DFT results

HISS predicts that substitutional S on the O site near the interface of amorphous HfO$_2$ on monolayer MoS$_2$ (a-HfO$_2$ side, 1.4 Å from interface 2, site with 3 Hf nearest neighbors) (remark: one site in one model; a metastable level in HSE06; a nearby site is lower; a lower state of another sort isn't counted; includes a wider rearrangement of the stack; its depth differs with its charge; the same calculation in HSE06 missed its lab check) has a transition level above valence band of monolayer MoS2 (+4/+3) of 1.13 eV.